Calculated properties

We ran DFT-PBEsol on SrPbTi2O6 in P4mm and found that its formation energy is -2.8 eV atom⁻¹.
We ran PET-OMAD-S+D3(BJ) (machine-learned potential) on defect chalcopyrite CdGa2Se4 in I-4 and found that its formation energy is -0.5 eV atom⁻¹.